Simulation summary

With PBEsol+D3(BJ), we obtain for triclinic ordered AlTeBr₀.₂₅Cl₀.₂₅I₀.₅ (P1, No. 1) a direction-averaged hole mass m_h (harmonic mean) of 0.771 m_e.

Calculations on monoclinic HgZn₅STe₃Se₂ (Pm, No. 6) with DFT-HSE06 yield a ⟨d_NN⟩ (Hg site, 4-fold coordination) of 2.705 Å.

With DFT-r2SCAN, we obtain for cubic La₂SbSe (Fd3̄m, No. 227) an a of 12.67 Å, a crystallographic density D_x of 6.249 g/cm^3, a mean nearest-neighbor separation of 3.147 Å, a smallest first-neighbour distance of selenium of 3.126 Å and a maximum first-shell bond length around selenium of 3.126 Å.

Calculations on orthorhombic ordered MnPd₂Si₀.₅Ge₀.₅ (Amm2, No. 38) (collinear AFM, moments changing sign from one (110) plane to the next) with MS-B86bl yield a magnetic moment of 0.00 μB per atom.

Calculations on orthorhombic LaMnGe (Pmmn, No. 59) (90° spiral magnetic order) with DFT-HSE06 yield a computed bandgap energy of 0.00 eV.

Calculations on monoclinic BaBiO3 (C2/m) (+3% biaxial strain in the (001) plane, other dimensions held) with DFT-PBEsol yield a mean density of states in a window of roughly ±0.2 eV centred on E_F of 0.068 states/eV per atom, a strain energy of 20.65 meV per atom and a direction-averaged in-plane stress σ_ip (positive for tension) of 6.644 GPa.

Calculations on hexagonal FeWP₂ (P6₃/mmc, No. 194) with DFT-r2SCAN yield an average volume per atom of 13.1 Å³/atom.

Calculations on orthorhombic LuGe (Cmcm, No. 63) (in the unit cell of YGe) with DFT-r2SCAN yield a polycrystalline shear wave velocity of 2.196 km s⁻¹ and a θ_D from the mean sound velocity of 255.3 K.

With SevenNet-l3i5 (machine-learned potential), we obtain for LaZrSbO6 (P312) a ΔE_f of -2.67 eV per atom.

Calculations on rhombohedral NiGeO₃ (R32, No. 155) (R32 ordering, 88% unlike pairs) with DFT-HSE06 (remark: not the ground state) yield a maximum site-projected spin moment of 1.728 μB and an E − E(R3̄ order, 25% unlike pairs) of 72.47 meV per atom.

With DFT-r2SCAN, we obtain for monoclinic ZnInGaSnN₄ (Pm, No. 6) an average volume per atom of 13.5 Å³/atom.

With DFT-HSE06, we obtain for RbKZnTe (F-43m) (on the lattice of RbKHgTe) a second-order elastic constant C44 of 9.44 GPa, a VRH Poisson's ratio of 0.235, a longitudinal sound speed in the polycrystalline material of 2.592 km s⁻¹, a polycrystalline shear wave velocity of 1.525 km s⁻¹ and a θ_D from the mean sound velocity of 148.3 K.

Calculations on Gd3NbO7 (C2221) (+3% shear strain between [010] and [100]) with DFT-HSE06 yield a magnetic moment of 1.91 μB per atom.

With PET-OMat-S (machine-learned potential), we obtain for monoclinic ordered In₀.₆Ga₀.₄As (C2, No. 5) ((100) in-plane biaxial strain of +1.2%) an average volume per atom of 27.5 Å³/atom.

With rev-vdW-DF2, we obtain for trigonal SrPbZn₂O₂S₂ (P3m1, No. 156) an average volume per atom of 19.4 Å³/atom.

With DFT-r2SCAN, we obtain for tetragonal RbAgC₂ (P4₂/mmc, No. 131) a CBM effective mass of 0.41 m_e.